| Compound | Space group | Case | Functional | Remark | Result |
|---|---|---|---|---|---|
| thermal ALD of Ir on Ir(111) from IrH(PF3)4, then (CH3)2NNH2 | - | doses: 10 Pa for 2 s then 100 Pa for 10 s, with 5 s purges | a mean-field microkinetic model on r²SCAN+rVV10//rev-vdW-DF2 (worse than guessing on published processes) | this model missed its lab check; unlimited, CVD-like growth from an endless supply of gas | net growth per cycle (GPC) of Ir at 300 °C 0.39 atoms/nm² |
| AlN(10-10) with one NH2 on each surface Al atom and one H on each surface N atom | - | Sn atom (in C6H18N3Sn; bonded to 3 N, and to 2 N of the surface) of the adsorbed product of the step N-H* + Sn(NMe2)4 → N-Sn(NMe2)3* + HNMe2, areal coverage of 1.08 per square nanometer | r²SCAN on r²SCAN+rVV10 geometries | the product may have lower forms | Bader charge on Sn in the ground state 2.14 e; Bader charge on Sn in the core-hole state, including the charge of the hole 2.34 e; ΔN_Bader of the adsorbate (core-hole state minus ground state, overestimates charge transfer) 0.30 |
| Ni(iPr-dad) adsorbed on Ni/Si-terminated NiSi(010) (axes b < a < c) | - | iPr-dad: 1,4-diisopropyl-1,4-diazabutadiene | rev-vdW-DF2 | the surface itself rearranges | net atoms-in-molecules (AIM) charge of the adsorbate -1.44 e; ΔWF on adsorption, 1.73 nm² per adsorbate -0.77 eV; harmonic ν_max of the adsorbate 3067 cm⁻¹ |
| InSb (space group F-43m) doped with 4.5×10²⁰ cm⁻³ Se occupying 3.12% of the Sb sublattice | - | regular array of uncharged dopant atoms, r2SCAN+rVV10-optimized cell of the undoped host, spin-orbit effects omitted | LAK on r²SCAN geometries | the same calculation in HSE06 missed its lab check; the sampled k-points may miss some valleys | optical m* for n-type carriers 0.179 mₑ; ωp (unscreened) 1.86 eV |
| CCOH adsorbed on the Al/Cu-terminated (001) surface of η2-CuAl, indexed with b < c < a | - | - | r²SCAN+rVV10//rev-vdW-DF2 | the same calculation in rev-vdW-DF2 missed its lab check | formation energy (gas-phase references: CH4, H2O, H2) 3.92 eV |
| 4H-SiC(11-20) surface covered with nitrided SiO2 | - | N atom (bonded to 3 Si at 1.75 to 1.77 Å; 5.1 Å from the defect's centre; 0.9 Å into the 4H-SiC from the interface) at interstitial H (charge -1; 3.5 Å into the amorphous SiO2 from the interface) in a stack | r²SCAN ΔSCF on HSE06 geometries | atoms' shifts narrowly missed their lab check; one small model of the interface | binding-energy separation between the N 1s core level and the 4H-SiC VBM (calibrated with one measured line) 396.00 eV |
| amorphous In-Ga oxide (In:Ga = 2:1) | - | 24 Ga atoms, defect-free, quenched sample 8 | r2SCAN meta-GGA | such values missed their lab check; a learned potential made the glass | mean absolute C_Q(⁷¹Ga) (all sites) 15.0 MHz; mean absolute ⁷¹Ga quadrupolar coupling constant C_Q over the 10 sites coordinated by 4 O atoms 14.7 MHz; mean absolute ⁷¹Ga quadrupolar coupling constant C_Q over the 12 sites coordinated by 5 O atoms 13.8 MHz |
| amorphous Ga-Zn oxide (Ga:Zn = 5:1) | - | Ga atom (bonded to 4 O; 3.36 Å from the defect) at an O vacancy with one H 2.4 Å away (charge -1; as H on metal; the missing O was bonded to 3 Ga; the metals nearest to the vacant site are Ga at 1.5 Å, Ga at 1.7 Å, Ga at 2.1 Å, Ga at 3.1 Å and Zn at 3.4 Å) | r2SCAN meta-GGA | such values missed their lab check; a learned potential made the glass; metals trap two of the electrons | ⁷¹Ga quadrupolar coupling constant C_Q 7.4 MHz; asymmetry ηQ of the quadrupole coupling tensor 0.09 |
| 3.0×10²¹ cm⁻³ Ti-doped SiC (polytype 4H, P63mc, Si-site dopant fraction 6.25%) | - | neutral dopant in a periodic supercell, quasi-cubic site with 4 C neighbors, undoped r2SCAN lattice parameters, 3m site symmetry, without SOC | HSE06 on r²SCAN geometries | not checked against measurements; another form is close in energy, and other methods may prefer it | VBM shift upon doping, with host-core alignment -0.143 eV; valence-band-edge spectral weight after doping 86 %; Ti character at the top of the valence band 1.0 %; conduction-band shift ΔEc relative to the undoped crystal, aligned at the host cores -0.048 eV; band-unfolding weight of the CBM state 85 %; Ti-projected weight of the conduction-band edge 19 % |
| Si(100)-(2×1) with one NH2 and one H coadsorbed on each dimer in a non-alternating arrangement along the row | - | F atom (bonded to B; one of 3 alike) of intact adsorbed BF3, areal coverage of 0.85 per square nanometer | PBEsol ΔSCF on r²SCAN+rVV10 geometries | its lab check passed, but had no case like this | BE(F 1s) relative to E_vac of the surface prior to adsorption (single-line experimental calibration) 690.01 eV |
| adsorbate-free rutile TiO2(110) | - | reaction H2S → SH* + H* (dissociative adsorption), 1.15 nm² supercell | ωB97M-V//r²SCAN+rVV10 | r2SCAN+rVV10 missed its lab check on barriers; sensitive to the slab's thickness | Ea from the adsorbed state 0.29 eV; transition-state energy relative to the separated reactants -0.49 eV; reverse activation barrier Ea(rev) 0.51 eV |
| Ge(110), with one H on each top Ge atom | - | etch step (*Ge)Ge(OH)3 + H2O(g) + NH3(g) → *GeH + Ge(OH)4(g) + NH3(g) (H2O breaking the last Ge-Ge back bond, with NH3 as the proton's relay; once the site has reacted with 2 H2O), 1.36 nm² cell | HSE06-D3(BJ)//r²SCAN+rVV10 with a ωB97M-V cluster correction | r2SCAN+rVV10 missed its lab check on barriers | Ea (from the adsorbed state) 0.99 eV; transition-state energy relative to the separated reactants 0.07 eV; overall activation energy (maximum energy rise from any state to any later state, desorption included) 0.99 eV |
| hexagonal Ti5Si3 | P63/mcm, no. 193 | S at a vacancy trap on the Si sublattice, S adjacent to 9 Ti and 2 Si, including the cost of creating the vacancy, H2S as S source with H2 as by-product, elemental reservoir for the removed Si | r2SCAN meta-GGA | not checked against measurements | solution energy without ZPE correction -0.63 eV; dissolution energy including zero-point vibrational energy -0.72 eV |
| bare α-Al2O3(1-102) slab | - | ordered monolayer of the sulfonic acid C6H6O3S (R-SO3H → RSO3* + H*, R = phenyl, H* on a surface anion) | r²SCAN+rVV10 on rev-vdW-DF2 geometries | not checked against measurements; a small difference, which magnifies errors | ΔE_rxn per additional molecule for a coverage change from 2.74 to 4.11 nm⁻² (exothermic if negative) -4.0 eV |
| amorphous InGaZnO4 | - | In atom (neighbours O at 2.07, 2.12, 2.13, 2.16 and 2.18 Å; nearest metal Zn at 3.19 Å; 4.91 Å from the defect) at an O vacancy holding one H (charge 0; as H on metal; the missing O was bonded to 2 In and 1 Zn; nearest metals In at 2.0 Å, In at 2.0 Å, Zn at 2.2 Å, Ga at 2.9 Å and Ga at 3.0 Å) | HSE06 on r²SCAN geometries | a learned potential made the glass; it may ionize in a larger cell; this form is never the stable one in HSE06 | s-orbital spin population in the atom's PAW sphere 0.002 electrons; p-orbital spin population in the atom's PAW sphere 0.001 electrons; local d spin magnetization in the PAW sphere 0.000 electrons |
| reaction Ni(dmap)2* → Ni(dmap)* + dmap* on Al/Ni-terminated NiAl(110) precovered with 7.3 CH3 per nm² | - | 1.64 nm² cell, dmap: 1-dimethylamino-2-propoxide | harmonic transition-state theory on rev-vdW-DF2 | this method missed its lab check on clean surfaces' barriers; only an estimate, as no saddle converged; may be too fast, as any rise to the separated fragments isn't counted; DFT didn't follow the whole path | 200 °C forward rate constant, log10(k/s⁻¹) -8.3; 300 °C forward rate constant, log10(k/s⁻¹) -4.6; 400 °C forward rate constant, log10(k/s⁻¹) -2.1; log10 of the reactive sticking coefficient at 300 °C, neglecting site blocking by the layer -16.3 |